crystal & case & functional & remark & result \\
\hline
single F atom on a freestanding h-BN monolayer with one B vacancy & TS geometry for crossing the membrane & r²SCAN+rVV10 & - & vertical distance from the central plane of the sheet 0.00 Å; Bader charge on F -0.35 e; magnetic moment in the PAW sphere of F 0.00 μB; minimum F(guest)–N(sheet) distance 1.40 Å; greatest distance by which a membrane atom is displaced 0.67 Å; membrane deformation energy 0.71 eV \\
bare CoSi2(111), ending in a Si-Co-Si trilayer & surface Si atom (bonded to 3 Co and 2 Si, and to N of the adsorbate; level with the adsorbate-free surface's top heavy atom; one of 2 alike) beside intact adsorbed NO, coverage 0.91 per nm² & r²SCAN ΔSCF on r²SCAN+rVV10 geometries & its lab check passed, but had no case like this & Fermi-referenced Si 2p3/2 XPS binding energy calibrated to a single measured peak 99.47 eV; Si 2p3/2 BE shift from the substrate signal 0.08 eV; initial-state part of BE(Si 2p3/2) − BE(substrate Si 2p3/2) 0.18 eV; final-state relaxation term in BE(Si 2p3/2) − BE(substrate Si 2p3/2) -0.10 eV \\